Calculated properties

* MgSeO3 in Pnma: GW (G₀W₀@r2SCAN) calculated energy band gap 6.8 eV